With DFT (PBEsol), we obtain for C migration along the fcc Rh Σ11 (113)[11̄0] symmetric tilt GB (remark: the same calculation in r2SCAN missed its lab check) an E_seg relative to the most stable bulk Rh site (negative = bound) of -0.41 eV.

With LAK on r²SCAN geometries, we obtain for an O atom (neighbours Ga at 1.81 Å (which has 4 O), Ga at 1.82 Å (3 O); 3.04 Å from the defect) at an O vacancy holding one H (charge 0; as H on metal; the missing O was bonded to 1 Ga and 3 Zn; nearest metals Zn at 1.4 Å, Ga at 1.8 Å, Ga at 3.2 Å, Zn at 3.4 Å and Ga at 3.6 Å) in non-crystalline In–Ga–Zn oxide with [In]:[Ga]:[Zn] = 1:3:2 (remark: a learned potential made the glass; this form is never the stable one in HSE06) a s-like net spin within the atom's PAW radius of 0.002 electrons and an on-site p spin magnetisation within the PAW radius of 0.052 electrons.

With r²SCAN+rVV10, we obtain for the reaction Si-CH3 + HF → Si-F + CH4 of one molecule with one Si-CH3 bond in porous low-k organosilicate glass (SiCOH) with two methyl groups per three Si atoms (simulated as Si₂₇C₁₈O₄₅H₅₄) (at one 1.84 Å bond picked for a low product, with the attacked Si bonded to 3 O and 1 C, and the leaving C to 3 H and 1 Si at angles of 109°, 111° and 113° to the bond, in the product) (remark: the glass is a bond-switching model) a net Bader charge of the silicon atom under attack of 3.27 e and an AIM charge on the fluorine atom from the reactant molecule of -0.86 e.

Calculations on the reaction 1/2 Br2(g) → Br(surface) on clean Al(111) surface after uptake of 3.6 Br atoms/nm² (surface unit cell of 0.83 nm²) with rev-vdW-DF2//r²SCAN+rVV10 (remark: r2SCAN+rVV10 missed its lab check) yield a cumulative average reaction energy up to this coverage, starting from zero of -1.75 eV and a ΔEr averaged over the coverage interval starting at 1.2 nm⁻² and ending at this coverage of -1.73 eV.

Calculations on an O atom (bonded to 2 In and 1 Zn; 3.53 Å from the defect) at interstitial H (charge -1; as a hydroxyl; nearest metals Zn at 2.6 Å, In at 2.7 Å, In at 2.7 Å, In at 2.8 Å and Zn at 3.0 Å) in non-crystalline In–Ga–Zn oxide with [In]:[Ga]:[Zn] = 2:1:2 with r2SCAN meta-GGA (remark: not checked against measurements; a learned potential made the glass; metals trap two of the electrons, and in HSE06 such forms are almost never as stable as charge +1; includes a lasting rearrangement of the glass; without the cell's charged background, about 0.2 eV higher per unit of positive charge; with the core hole its sign may differ) yield an initial-state contribution to the O 1s binding energy shift from the average over O atoms in the defect-free film of -0.63 eV and an initial-state O 1s core-level shift (CLS) from the same atom's binding energy in the pristine structure of -0.30 eV.

Calculations on SiHF(ads) on the mixed Mo–Si termination of tetragonal MoSi₂(110) with optB88-vdW//rev-vdW-DF2 (remark: the same calculation in rev-vdW-DF2 missed its lab check) yield a ΔEf (vs. HF(g), SiH₄(g), H₂(g)) of -2.01 eV.

Calculations on a t-Hf₀.₅Zr₀.₅O₂ (110) slab in vacuum (P42/nmc, 7 cation layers) (indexed with a = 3.6 Å, b = 3.6 Å, c = 5.2 Å, alternating Hf/Zr layers, no adsorbates) with r²SCAN+rVV10 (remark: not checked against measurements; the film left that phase as it relaxed, and what it became depends on the search) yield an effective coordination number in cation layer 1, counted from the surface with the higher vacuum level of 4.7, an effective coordination number in cation layer 2, counted from the surface with the higher vacuum level of 5.8, an effective coordination number in cation layer 3, counted from the surface with the higher vacuum level of 6.4, an effective coordination number in cation layer 4, counted from the surface with the higher vacuum level of 6.5, an effective coordination number in cation layer 5, counted from the surface with the higher vacuum level of 6.5 and an effective coordination number in cation layer 6, counted from the surface with the higher vacuum level of 6.3.

Calculations on the gas-phase dissociative ionization e⁻ + HfCl2(OMe) → HfCl2 + OCH3⁺ (rearranged) + 2 e⁻ with ωB97M-V//ωB97X-D3(BJ) (remark: not checked against measurements) yield a thermochemical threshold at 0 K of 12.25 eV.

With ωB97M-V//ωB97X-D3(BJ), we obtain for the gas-phase dissociative ionization e⁻ + RhCl(CO)3 → Rh(CO)3 + Cl⁺ + 2 e⁻ (remark: not checked against measurements) a thermochemical threshold at 0 K of 16.69 eV.

Calculations on the Si(OH)₃-H + HO₂⁻ reaction (Si–H oxidation in water) (3 extra explicit H2O, [etchant] = 1 M, multistep oxidation pathway) with LC-ωPBE-D3(BJ)/SMD//B3LYP-D4 (remark: this method missed its lab check) yield a ΔG‡ at 25 °C (maximum rise in G from the reactants or any prior minimum) of 85.4 kJ/mol and a lg(k/s⁻¹) per bond from Eyring theory at 25 °C and c(etchant) = 1 mol/L of -2.2.

Calculations on BMe3 adsorbed on hydroxylated monoclinic ZrO2(-111), with 4.5 bridging OH per nm² (0.75 intact molecules per nm²) with ωB97M-V//r²SCAN+rVV10 (remark: not checked against measurements; a bond of the surface opens) yield an E_slab+ads − E_slab − E_ads,free of -1.17 eV.

With r2SCAN meta-GGA, we obtain for Ru on Si's site in 4H-SiC (P63mc) (in its lowest form at each charge) (remark: not checked against measurements) a defect relaxation volume for q = 0 of 5.2 Å^3, a strain derivative of the formation energy in charge state 0 under tensile biaxial strain in the (001) plane of -132 meV/% and a formation energy change per unit tensile strain under [100] uniaxial stress, defect charge 0 of -53 meV/%.

Calculations on the ligand detachment step from IrO(hfac)* to IrO* + hfac* at the Ir(111) surface (hfac: hexafluoroacetylacetonate) with r²SCAN+rVV10//rev-vdW-DF2 (remark: the same calculation in rev-vdW-DF2 missed its lab check) yield a transition-state energy relative to the adsorbed reactant of 0.67 eV.

With transition-state theory on r²SCAN+rVV10, we obtain for GeH4 adsorbed on methyl-functionalized amorphous SiO₂ (model of SiOCH) with 2.8 Si-CH₃/nm² and 1.4 OH/nm² (lateral cell area 1.45 nm², under 10 Pa of gas) (remark: not checked against measurements; one patch of a glass that a learned potential made; the slab may have a lower form) a log10(θ) at adsorption-desorption equilibrium for the intact molecule, 250 °C, reactions ignored of -7.7.

Calculations on the reaction SiCl2(g) → SiCl2* (addition to dangling bonds; the Si atom bridges the two sites) at two bonded surface atoms (bare Ge and bare Ge) on otherwise H-terminated Si(110) (surface cell area 1.25 nm²) with r²SCAN+rVV10 (remark: this method missed its lab check on barriers; no saddle was found) yield an activation barrier from the start of the path of 0.00 eV.

Calculations on the aqueous equilibrium [Co(H2O)6]²⁺ + F⁻ ⇌ [CoF(H2O)5]⁺ + H2O with r²SCAN-D4/SMD//B3LYP-D4 with 12 explicit outer waters (remark: the same calculation in ωB97M-V/SMD missed its lab check; the method's mean absolute error on like measurements is 1.9 log units) yield a binding constant expressed as log10 K at 25 °C of 3.9.